At the r²SCAN level, Pd₁₂CuSn₆ in R3̄ shows a DOS near EF (about ±0.4 eV) of 0.352 states/eV per atom.

At the HSE level, Sc₂SbS in Pmmn shows a theoretical electronic band gap of 0.00 eV.

At the r²SCAN level, the D023 MgAg₃ (100) surface in I4/mmm (6.1 Å film) shows an average distance from each atom to its closest neighbor of 2.849 angstrom, a slab thickness between the outermost nuclei of 4.168 angstrom and a minimum atomic pair distance r_min of 2.817 angstrom.

According to GGA-PBEsol, Pt4Si in P4/nmm has a softest optical mode frequency at q = 0 (negative if unstable) of 53.41 cm-1.

According to HSE, the Ti₈C₂N₃ (110) surface in C2/m (15.3 Å film) has a WF of 3.25 eV.

According to r²SCAN, the point defect Hf_Sr in cubic perovskite SrSiO₃ (1 in 8) has a mean distance between the dopant and its 12 nearest neighbours of 2.513 angstrom and a change in cell volume per atom of 14.64 %.

According to r²SCAN+D3(BJ), the Ti₂ZnSn (100) surface in I4/mmm (6.0 Å film) has a WF of 4.03 eV.

At the r²SCAN level, a neutral Cd vacancy (site 5 of 8) in Cd8S3Se5 in P3m1 (48-atom cell) shows an average outward breathing displacement of the defect's nearest neighbours of -0.170 angstrom and a max. displacement of host atoms of 0.208 angstrom.

At the GGA-PBEsol level, the point defect Sn_Tl in YPdTl in P31m (1 in 9) shows a DOS near EF (about ±0.4 eV) of 0.587 states/eV per atom.

According to HSE, a neutral O interstitial in Mg3RhCu2 in P-3m1 (36-atom cell, from the pure elements) (remark: doubtful: it includes the strain energy of another functional's geometry) has a defect formation energy of -2.81 eV.

At the GGA-PBEsol level, the point defect Mg_In in spinel CdIn₂O₄ in Fd3̄m (6.25% Mg) shows a total magnetic moment per cell of 0.998 μ_B and a maximum spin magnetic moment on a single atom of 0.063 μ_B.

At the vdW-DF2 level, the point defect Al_Pt (next to 6 S) in a sheet of Pt₃SeS₅ (1 in 9) shows a total magnetic moment per cell of 1 μ_B and a maximum spin magnetic moment on a single atom of 0.123 μ_B.